crystal; symmetry; system; method; remark; result
(221̄) Mg₈Cd₈OTe₃Se₁₂ surface; C2, monoclinic; -; r2SCAN; -; surface energy σ 0.4 J m⁻²
BeGeAs2; I-42d; -; the study of doping limits (r²SCAN, against HSE06's band edges); -; "CBM energy minus n-type Fermi-level pinning energy 0.14 eV; p-type doping limit above the VBM -0.46 eV; lower of the n-type and p-type doping limits -0.46 eV"
LiLaSb₂; P4/nmm, tetragonal; -; r2SCAN; -; net magnetic moment μ 0.0 μ_B/atom
columbite-type SnO₂; -; Mo_Sn center; r²SCAN, against HSE06's band edges; -; deepest defect transition level, from the nearer of the VBM and CBM 1.09 eV
Sn₃GeO₈; Immm, orthorhombic; Ni_Ge center; the study of a defect (r²SCAN, against HSE06's band edges); -; "E_f(defect) at EF = (EV + EC)/2 for the most favorable chemical potentials 1.90 eV; E_form (lowest-energy defect site, midgap EF, growth conditions favouring the defect) 1.90 eV"
LuMoO₄; C2/c, monoclinic; -; HSE06; -; net magnetic moment μ 0.0 μ_B/atom
Ac₂O₃; P3̄m1, trigonal; -; G0W0@r²SCAN; -; calculated direct–fundamental quasiparticle gap difference (G₀W₀, electron–hole interaction neglected) 0.26 eV
Gd₂HgS₄; Fd3̄m, cubic; -; r2SCAN; the magnetic order is undecided; "maximum atomic magnetic moment μ_max 6.96 μB; μ0M 0.00 T; energy by which FM order is favored over the best competing order -3 meV per magnetic atom"